[HSE12s] rhombohedral AlB4P3Sb2 (#160): optical absorption threshold at 10 per micron = 3.129 eV, reflectivity at 589 nm = 29.24 %, refractive index at a wavelength of 589 nm = 3.355, Im(ñ) at 589 nm = 0.008, refractive index at a wavelength of 193 nm = 2.115, Im(ñ) at 193 nm = 3.336